Computed values

[LAK] MoMn2Al [Fm-3m], -4.5% biaxial strain parallel to (001) (remark: doubtful): magnetic moment = 1.36 μ_B/atom
[r2SCAN] LaMn2SbAs [Cmcm]: magnetic moment = 1.66 μ_B/atom
[r2SCAN] V4SiTe8 [F-43m]: magnetic moment = 0.59 μ_B/atom
[LDA (VWN)] Fe5SiAs [P4/mmm], -3% biaxial strain parallel to (001): magnetic moment = 1.24 μ_B/atom
[LDA] Hf3FeRh2 [P4/mmm] (remark: doubtful): magnetic moment = 0.11 μ_B/atom
[optB88-vdW] Fe3Co4Ga [P4/mmm]: magnetic moment = 1.76 μ_B/atom
[r2SCAN+rVV10] MnGa4 [Im-3m]: magnetic moment = 0.00 μ_B/atom
[HISS] MoW3O8 [Pm-3m]: magnetic moment = 0.67 μ_B/atom
[PBEsol+D3(BJ)] BaCu3O4 [Cmmm]: magnetic moment = 0.06 μ_B/atom
[r2SCAN+rVV10] CaTiF5 [C2/c]: magnetic moment = 0.14 μ_B/atom
[sX-LDA] RuAlCl6 [R-3m], -1% uniaxial deformation along [0001] (remark: not the ground state): magnetic moment = 0.00 μ_B/atom
[r2SCAN] CuSiO3 [R-3]: magnetic moment = 0.20 μ_B/atom
[optB88-vdW] cubic perovskite calcium ferrate(IV) [Pm-3m]: magnetic moment = 0.67 μ_B/atom
[PBEsol+SOC] Co2HfV [P4/mmm]: magnetic moment = 0.75 μ_B/atom
[WC] LaNiO2 [P4/mmm] (remark: doubtful): magnetic moment = 0.02 μ_B/atom
[PBEsol+SOC] Hf3VCN3 [Pmmm] (remark: doubtful): magnetic moment = 0.19 μ_B/atom